Q: What does RPBE on rescaled rev-vdW-DF2 geometries give for subsurface interstitial F under the Si-terminated ZrSi2(021) surface (axes c < a < b, the most weakly bound atom of an adsorbed layer of 4.9 F atoms/nm² (3 per cell), with the others left on the surface, most stable site up to 2.58 Å deep) (remark: the same calculation in rev-vdW-DF2 missed its lab check on pure metals; metastable, as a structure with another adatom moved lies lower)?
A: The energy relative to the adsorbed state F* is 3.01 eV.

Q: What does r²SCAN on HSE06 geometries give for a Na-for-Mg substitution next to a N-for-O substitution (Na_Mg–N_O) in MgO (Fm-3m) (charge +1, spin 1/2, about Cs symmetry, nucleus: Mg with 5 O at 1.92 to 2.17 Å and 1 N at 1.96 Å, 1.96 Å from the atom with the most spin) (remark: this charge is never the stable one; the isotropic part lacks core polarization)?
A: The ²⁵Mg isotropic hyperfine coupling constant is 2.57 MHz and the ²⁵Mg axial hyperfine parameter b (A∥ = a + 2b) is -0.26 MHz.

Q: What does ωB97M-V/C-PCM//B3LYP-D4 give for the aqueous cleavage of the Si-Ge bond of Si(SiH3)2(OH)-GeH3 (a cluster model of SiGe) by HF2⁻ (3 further explicit waters, etchant at 1 mol/L, associative path) (remark: this method missed its lab check; no saddle was found, so a constrained structure stands in for it; in ωB97M-V/SMD it lies below a neighboring minimum, so is no barrier from that side)?
A: The relative free energy of TS2 at 25 °C (Si-Ge cleavage, separated reactants taken as zero) is 43.4 kJ/mol.

Q: What does PBEsol ΔSCF on r²SCAN geometries give for Sr on Zr's site next to Ti on Zr's site in monoclinic ZrO2 (P21/c) (charge -2, atom: O with 1 Ti at 1.78 Å, 1 Zr at 2.15 Å and 1 Sr at 2.38 Å, 1.8 Å from the defect) (remark: such values missed their lab check)?
A: The ΔEB(O 1s) relative to the same site in the perfect lattice is -0.40 eV and the O 1s XPS chemical shift vs. the mean of all oxygen sites in the defect-free crystal is -0.62 eV.

Q: What does RPBE on r²SCAN+rVV10 geometries give for the short-circuited TaN(111)/Pca2_1-Hf0.5Zr0.5O2(001)/TaN(111) heterostructure with each electrode terminated by its Ta plane (8 cation planes thick, ordered alloy, rock-salt TaN strained to fit the film, abrupt single-domain model, polarization counted from cubic fluorite, with 1 O removed for each outermost cation at its top interface, at the top electrode) (remark: the same calculation in r2SCAN+rVV10 missed its lab check; an electrode reconstructed; includes any change in the interface's bonding)?
A: The electron barrier change ΔΦn upon polarization switching (away from the electrode minus toward it) is 0.90 eV.

Task: estimate the HSE result for a Tc-for-Si substitution (Tc_Si) in beta-Si3N4 (charge -2, spin 1/2, about C1 symmetry, nucleus: Si with 4 N at 1.64 to 1.77 Å, 2.94 Å from the atom with the most spin).
Answer: spin density integrated over the atom's Voronoi cell 0.005 electrons, spin-up minus spin-down s occupation in the atom's PAW sphere 0.002 electrons, Np↑ − Np↓ in the atom's PAW sphere 0.002 electrons and d-projected spin magnetization within the atom's PAW sphere 0.001 electrons

Q: What does GGA-PBEsol give for CrSi2 (P6222) (C40-type structure, tensile axis [10-10], uniaxial stress state)?
A: The true stress at 15% elongation is 25.6 GPa, the true stress at 16.2% elongation is 25.3 GPa and the true stress at 17.5% elongation is 24.6 GPa.

Task: estimate the r²SCAN ΔSCF result for a W atom (bonded to 1 N at 1.90 Å and 9 W at 2.66 to 3.40 Å; bonded to the added N; in the electrode's outer plane that the polarization points away from) at N on O's site (1.8 Å into the orthorhombic Hf0.5Zr0.5O2 from the electrode's outer plane that the polarization points away from) in a stack of metal–insulator–metal stack of o-Hf0.5Zr0.5O2 with W(001) as both electrodes (remark: atoms' shifts narrowly missed their lab check; one small model of the interface).
Answer: Fermi-level-referenced W 4f7/2 binding energy (calibrated with one measured line) 30.97 eV and ΔBE of W 4f (reference: mean line inside the electrode, defect absent) 0.00 eV

Q: What does r²SCAN ΔSCF on HSE06 geometries give for an added P atom (bonded to 3 C at 1.89 Å; 0.6 Å into the 4H-SiC from the interface at the Si face (0001) of 4H-SiC) at a C dangling bond (backed by three C, a C on a Si site of the top layer) with P in place of the C (charge 0; 0.6 Å into the 4H-SiC from the interface at the Si face (0001) of 4H-SiC) in a stack of SiO2 on the polar faces of 4H-SiC (model 4) (remark: atoms' shifts narrowly missed their lab check; one small model of the interface)?
A: The P 2p3/2 XPS peak position in binding energy (4H-SiC VBM at zero, calibrated to one measured peak) is 128.92 eV.

Task: estimate the r²SCAN result for an In atom (with a share of the trapped electrons; neighbours O at 2.06, 2.09, 2.11 and 2.25 Å; nearest metal In at 2.85 Å; 6.52 Å from the defect) at interstitial H (charge -1; as a hydroxyl; nearest metals In at 2.5 Å, In at 2.5 Å, In at 2.6 Å, In at 2.8 Å and In at 3.2 Å) in amorphous In-Ga mixed oxide with a molar In-to-Ga ratio of 3:1 (remark: a learned potential made the glass; metals trap two of the electrons, and in HSE06 such forms are almost never as stable as charge +1; includes a lasting rearrangement of the glass).
Answer: excess s-electron population in the atomic sphere over that of the same atom in the absence of the defect 0.06

Task: estimate the transition-state theory on HSE06-D3(BJ)//r²SCAN+rVV10 result for the etch step (*O)2SiCl2 + HCl(g) + H2O(g) → (*O)SiCl3 + *OH + H2O(g) (HCl breaking the Si-O back bond, with H2O as the proton's relay; once the site has reacted with 1 HCl) on α-cristobalite SiO2(101) surface with a coverage of 4.9 Cl/nm² (lateral cell size: 1.63 nm²) (remark: r2SCAN+rVV10 missed its lab check on barriers).
Answer: log10 of the forward rate constant (s⁻¹) at 25 °C, starting from the adsorbed reactant -18.0, log10 of the forward rate constant (s⁻¹) at 250 °C, starting from the adsorbed reactant -6.3 and log10 of the forward rate constant (s⁻¹) at 600 °C, starting from the adsorbed reactant -0.1

Task: estimate the result of a collision-limit estimate on CCSD(T)//PBE0-D3(BJ) for the gas-phase reaction ZnCl(O2CH) → ZnCl + O2CH (remark: not checked against measurements; a large T1 diagnostic; the program warned about an electronic state).
Answer: log10 of an upper bound on the high-pressure rate constant in s⁻¹ at 200 °C -31.5, log10 of an upper bound on the high-pressure rate constant in s⁻¹ at 300 °C -22.8 and log10 of an upper bound on the high-pressure rate constant in s⁻¹ at 400 °C -16.6

Task: estimate the r²SCAN ΔSCF on r²SCAN+rVV10 geometries result for a surface Pd atom (bonded to H and 9 Pd, and to Si of the adsorbate; 0.1 Å above the adsorbate-free surface's top heavy atom; one of 6 alike) beside reacted trisilylamine (split into H6NSi3 (on Pd) and 3 × H (on Pd)) on pristine palladium (111) substrate (at a coverage of 0.95/nm²) (remark: its lab check passed, but had no case like this; other products may be lower).
Answer: Pd 3d5/2 BE (vs. EF, one-point calibration to experiment) 336.01 eV, palladium 3d5/2 core-electron binding energy shift (ΔCEBE) from the same level in the substrate 0.92 eV, initial-state contribution to the Pd 3d5/2 core-level shift relative to the substrate peak 0.29 eV and screening component of the substrate-referenced palladium 3d5/2 binding-energy shift 0.63 eV

Task: estimate the HSE result for O vacancy with added N near the amorphous Al2O3/amorphous InGaZnO4 interface (depth in a-Al2O3 = 1.4 Å, relative to interface 2) (remark: one site in one model; a nearby site is lower; a lower state of another sort isn't counted; a lower structure may be missing; the passivant doesn't stay bonded at the defect; includes a wider rearrangement of the stack; an unsure charge correction; not checked against measurements).
Answer: N binding energy with EF at the valence band edge of a-InGaZnO4 (free-atom reference, positive = bound) 7.19 eV and detachment energy of nitrogen as a free atom when the Fermi level lies at midgap of amorphous InGaZnO4 3.26 eV

Task: estimate the ωB97X-D3(BJ) result for the vapor-phase ligand metathesis of TiBr4 with GeH4 giving TiHBr3 and GeH3Br.
Answer: molar reaction entropy ΔrS at T = 298 K and p = 1 bar 35.7 J/(mol K) and reaction zero-point energy change ΔE_ZPE -0.5 kJ/mol

Q: What does DD-PBE0 on HSE06 geometries give for interstitial Li next to a substitutional Zn atom (Li_i–Zn_Si) in c-Si (charge 0, spin 1/2, about C1 symmetry, nucleus: Si with 3 Si at 2.33 to 2.37 Å, 1 Zn at 2.50 Å and 1 Li at 2.68 Å, with the most spin) (remark: probably depends on the cell's size; the isotropic part lacks core polarization)?
A: The isotropic HFCC of ²⁹Si is -53.4 MHz and the axial component b of the ²⁹Si hyperfine tensor (A∥ = a + 2b) is -20.0 MHz.

Q: What does r²SCAN give for a Sc-for-Si substitution next to a B-for-Si substitution (Sc_Si–B_Si) in 4H-SiC (4H polytype, charge 0, C1 symmetry, local vibrational mode: the highest of 3, mainly a stretch of C-B) (remark: may lie within the host's longitudinal optical band)?
A: The harm. freq. is 974 cm-1 and the harmonic vibrational frequency with the defect's ¹¹B replaced by ¹⁰B is 994 cm-1.

Q: What does PBEsol on r²SCAN+rVV10 geometries give for perovskite BaZrO3 with 1 In for Zr and 1 F for O in 8 formula units (lowest arrangement found, stress-free, space group Pm, pseudocubic axes a ≤ b ≤ c) (remark: not checked against measurements; its symmetry isn't settled)?
A: The a-axis Born effective charge averaged over the In atoms is 3.93 e, the mean In BEC along b is 3.94 e, the ⟨Z*cc⟩ of In is 3.31 e, the a-axis Born effective charge averaged over the O atoms is -2.86 e, the mean O BEC along b is -2.89 e and the ⟨Z*cc⟩ of O is -2.77 e.

Task: estimate the optB88-vdW//rev-vdW-DF2 result for the elementary step SiCl3N(C(CH3)(NCH(CH3)2))(CH(CH3)2)(ads) → SiCl2N(C(CH3)(NCH(CH3)2))(CH(CH3)2)(ads) + Cl(ads) on NiSi(010) with Ni/Si termination, indexed with axes b < a < c (remark: the same calculation in rev-vdW-DF2 missed its lab check; a lower, chelated state may have been missed).
Answer: activation barrier relative to the adsorbed reactant 0.59 eV

Q: What does DD-RSH-CAM give for a Gd-for-Al substitution (Gd_Al) in cubic AlP (remark: a charge may not be stable)?
A: The max. stable charge state q is 2 e.

Task: estimate the RPBE result for an isolated V adatom on Au(100) (remark: the same calculation in r2SCAN+rVV10 missed its lab check on barriers).
Answer: minimum activation energy for surface diffusion by hopping 0.865 eV and exchange diffusion barrier with a surface atom 0.090 eV

Q: What does r²SCAN give for B on Ga's site next to interstitial Ga in wurtzite GaN (P63mc) (in its lowest form at each charge) (remark: not checked against measurements)?
A: The relaxation volume in charge state 0 is 15.8 Å3, the formation energy sensitivity to equibiaxial tensile strain in the (001) plane for the defect with charge 0, ∂E_form/∂ε is -285 meV/%, the minimum ∂E_form/∂ε over orientations, uniaxial tension along [100] with lateral relaxation, charge state 0 is -115 meV/% and the maximum ∂E_form/∂ε over orientations, uniaxial tension along [100] with lateral relaxation, charge state 0 is -59 meV/%.

Task: estimate the ωB97M-V/C-PCM//B3LYP-D4 result for the aqueous cleavage of the Si-C bond of Si(OH)F2-CH2SiH3 (a cluster model of SiC or SiCO) by F⁻ with NH4⁺ (3 further explicit waters, etchant at 1 mol/L, its parts already together, associative path) (remark: this method missed its lab check; the change with temperature is unreliable; B3LYP-D4 and ωB97M-V disagree, so the saddle may be misplaced).
Answer: log10 of the per-bond transition state theory rate in s⁻¹ at 80 °C with 1 M preformed etchant complex -9.0

Task: estimate the GGA-PBEsol result for an ordered alloy with sulfur at a site fraction x = 1/16 on the germanium sublattice of Ge (Fd-3m) (R3m Ge15S simulation cell, zero net charge).
Answer: average lattice constant a (per host unit cell) 5.705 Å

Q: What does r²SCAN give for an O atom (bonded to 1 In and 2 Ga; 3.44 Å from the defect) at an O vacancy with one H 2.7 Å away (charge -1; as H on metal; the missing O was bonded to 1 Ga and 2 Zn; the metals nearest to the vacant site are Ga at 1.4 Å, Zn at 1.8 Å, Ga at 2.9 Å, Zn at 3.4 Å and Ga at 3.7 Å) in low-density amorphous InGaZnO4 (5.53 g/cm³) (remark: such values missed their lab check; a learned potential made the glass; metals trap two of the electrons, and in HSE06 such forms are almost never as stable as charge +1)?
A: The ¹⁷O quadrupolar coupling constant C_Q is 5.38 MHz and the asymmetry parameter of the nuclear quadrupole interaction is 0.13.

Task: estimate the PBE0-D3(BJ)/SMD//B3LYP-D4 with no outer waters and a literature proton hydration energy result for the aqueous half-reaction [Cu(HO2)(H2O)5]²⁺ + e⁻ ⇌ [Cu(HO2)(H2O)4]⁺ + H2O (ligand, in any protonation state: peroxide) (remark: the same calculation in ωB97M-V/SMD missed its lab check; the method's mean absolute error on like measurements is 0.38 V; a ligand is largely a radical, so the oxidation state is only formal).
Answer: E° vs SHE 1.35 V

Q: What does LDA give for yttrium-doped wurtzite Al0.67Sc0.33N (16.7% of cation sites) (film orientation (0001), biaxial strain +1%, one Al24Sc16Y8N48 SQS, switching path: uniform, via layered hexagonal)?
A: The Ps along c (ΔP/2) is 73.9 μC/cm2.

Task: estimate the ωB97X-D3(BJ) result for the reactant complex (RC) of the protolysis AlH(CH3)F(g) + HF(g) → AlHF2(g) + CH4(g) (spin-zero state).
Answer: length of the Al–C bond that is cleaved in the reaction 1.94 Å, Al-C Mayer bond order (bond broken by the reaction) 1.09, length of the H–F bond that is cleaved in the reaction 0.96 Å, H-F Mayer bond order (bond broken by the reaction) 0.84, distance between the Al and F atoms that become bonded in the reaction 2.09 Å and Mayer bond order for the aluminum–fluorine bond established in the course of the reaction 0.33

Q: What does harmonic transition-state theory on rev-vdW-DF2 give for the surface reaction (CH3)2NNH2_ads → CH3N(CH2)NH2_ads + H_ads on Mo(110) with 3.6 × 10¹⁴ cm⁻² of preadsorbed PF3 (periodic surface cell of 1.12 square nanometres) (remark: this method missed its lab check on clean surfaces' barriers; may be too fast, as any rise to the separated fragments isn't counted)?
A: The log10 of the forward rate constant in s⁻¹ at 200 °C is 7.5, the log10 of the forward rate constant in s⁻¹ at 300 °C is 8.4 and the log10 of the forward rate constant in s⁻¹ at 400 °C is 9.1.

Task: estimate the DD-PBE0 on HSE06 geometries result for a Ti-for-Al substitution next to a Li-for-Al substitution (Ti_Al–Li_Al) in wurtzite AlN (P63mc) (charge -2, spin 1/2, about Cs symmetry, nucleus: Li with 4 N at 1.99 to 2.08 Å, part of the defect, 2.9 Å from the atom with the most spin).
Answer: a_iso(⁷Li) -0.27 MHz, ⁷Li dipolar hyperfine coupling T (A∥ = a_iso + 2T) 1.20 MHz, e²qQ/h for ⁷Li -0.12 MHz and spin density integrated over the atom's Voronoi cell 0.004 electrons

Task: estimate the r²SCAN+rVV10//rev-vdW-DF2 result for the surface reaction SiH2I2* → SiH2I* + I* on silicon-terminated Mo3Si(110) precovered with 3.7 N(CH3)2/nm² (periodic surface cell of 1.35 square nanometres) (remark: the same calculation in rev-vdW-DF2 missed its lab check on clean surfaces' barriers; the layer rearranges into a higher form than its reference, and a lower one may exist; the search may have missed a lower arrangement of the layer).
Answer: activation barrier relative to the adsorbed reactant 0.11 eV, Ea,rev (from separately adsorbed products) 0.56 eV and transition-state destabilization relative to the clean surface, both energies referenced to the gas (positive = less stable) 0.40 eV

Task: estimate the r²SCAN result for polar orthorhombic (Pca21) Hf0.75Zr0.25O2 with Al on 6.25% of the cation sites and compensating vacancies on 1.56% of the O sites (stress-free, one quasi-random Hf23Zr7Al2O63 cell, uniform polarization reversal through the tetragonal structure) (remark: the same calculation in r2SCAN+rVV10 missed its lab check; the tetragonal structure is distorted; real films switch at far lower fields).
Answer: intrinsic coercive field from the maximum slope of the switching path, forward 10.2 MV/cm and homogeneous-switching coercive field from the path's steepest slope, backward 7.3 MV/cm